Simulation summary

## monoclinic hafnium dioxide, Fᵢ-N_{O} complex
HSE results
remark: N_O–F_i(+3) can rearrange into a lower defect; the host may rearrange around N_O–F_i(+3); N_O–F_i can rearrange into a lower defect
net spin moment at charge +3: 1 μ_B